Computed values

CdSnP14 [Pnma] | r2SCAN | EFG tensor eigenvalue Vzz for Cd -6.74 ×10²¹ V/m² | cadmium electric field gradient (EFG) asymmetry parameter 0.92 | EFG tensor eigenvalue Vzz for Sn -19.8 ×10²¹ V/m² | tin electric field gradient (EFG) asymmetry parameter 0.05